First-principles data

hexagonal BiGaCu2 [P-6m2], Sb on the Bi site, 1 in 8 | AM05 (remark: doubtful) | DOS within ~0.4 eV of EF 0.304 states/eV per atom
SnZrS2Te2, freestanding sheet | PBEsol | DOS within ~0.4 eV of EF 0.298 states/eV per atom
monoclinic WNb3S4Se4 [Cm] | PBE (remark: doubtful) | DOS within ~0.4 eV of EF 0.597 states/eV per atom
delta-SnAu, neutral B in an interstitial position, 32-atom cell | r2SCAN+rVV10 | DOS within ~0.4 eV of EF 0.361 states/eV per atom
hexagonal V2Ti3Si3 [P6_3/mcm] | optB88-vdW (remark: doubtful: the average over energy may be far from the value at the Fermi level itself, and can even change the other way) | DOS within ~0.4 eV of EF 0.703 states/eV per atom
hexagonal Mo3TiS8 [P-6m2] | rev-vdW-DF2 | DOS within ~0.4 eV of EF 0.154 states/eV per atom
YbC6 [P63/mmc], neutral N interstitial, 56-atom cell | r2SCAN | DOS within ~0.4 eV of EF 0.341 states/eV per atom
monoclinic SnGeSe4 [C2/m] | LDA (remark: doubtful) | DOS within ~0.4 eV of EF 0.255 states/eV per atom
tetragonal NiCo3Si8 [I4/mmm] | AM05 | DOS within ~0.4 eV of EF 0.272 states/eV per atom
rhombohedral Ga3Mg3K2 [R3m], neutral vacancy on the Mg sublattice (next to 4 Ga, 4 K and 6 Mg), 32-atom cell | PBEsol | DOS within ~0.4 eV of EF 0.371 states/eV per atom
tetragonal PbMg4P2As2 [P4/mmm], neutral vacancy on the P sublattice, 36-atom cell | PBEsol (remark: doubtful: the cells may differ in a second way, such as a distortion that only some of them made, so their differences needn't come from the stated change) | DOS within ~0.4 eV of EF 0.254 states/eV per atom
rhombohedral Ti4C3N [R-3m], neutral antisite N on the C sublattice (site 2 of 2), 32-atom cell | r2SCAN | DOS within ~0.4 eV of EF 0.236 states/eV per atom
tetragonal ReTi2B2 [P4/mbm] | r2SCAN | DOS within ~0.4 eV of EF 0.275 states/eV per atom
rhombohedral Si4CGe3 [R3m] | PBEsol | DOS within ~0.4 eV of EF 0.109 states/eV per atom
orthorhombic Ru2Cl3Br3 [Amm2], neutral vacancy on the Br sublattice (site 2 of 2), 32-atom cell | rev-vdW-DF2 (remark: doubtful) | DOS within ~0.4 eV of EF 0.599 states/eV per atom
ZrNbN2 [Pmma] | PBEsol | DOS within ~0.4 eV of EF 0.396 states/eV per atom
LiFeP [P4/nmm], Mn substituting for Fe, 1 in 8 | SCAN (remark: doubtful) | DOS within ~0.4 eV of EF 0.379 states/eV per atom | spin polarisation near the Fermi level -0.30 % | total magnetic moment per cell 2.99 Bohr magnetons | largest local magnetic moment (spin contribution) 2.122 Bohr magnetons
hexagonal VNb2N3 [P-6m2], Ta on the Nb site (site 1 of 2), 8.33% Ta | r2SCAN | DOS within ~0.4 eV of EF 0.166 states/eV per atom
trigonal ZnCuO2 [P3m1], F on the O site (next to 3 Cu and 1 Zn), 1 in 18 | LDA (remark: doubtful: the average over energy may be far from the value at the Fermi level itself, and can even change the other way) | DOS within ~0.4 eV of EF 0.724 states/eV per atom
orthorhombic CSi7 [Amm2] | PBE | DOS within ~0.4 eV of EF 0.111 states/eV per atom
6R-CaSi2 [R-3m], Cd substituting for Ca, 1 in 8 | PBE+D3(BJ) | DOS within ~0.4 eV of EF 0.208 states/eV per atom
Ir3Ge7-type molybdenum antimonide, Pb on the Sb site (7-fold site), 1 in 28 | PBE (remark: doubtful) | DOS within ~0.4 eV of EF 0.753 states/eV per atom
orthorhombic Al6Cu2Ru [Cmmm], Pb on the Al site (next to 2 Cu and 2 Ru), 8.33% Pb | PBEsol | DOS within ~0.4 eV of EF 0.449 states/eV per atom
trigonal PtSTe [P3m1], As on the S site, 1 in 9 | LDA | DOS within ~0.4 eV of EF 0.276 states/eV per atom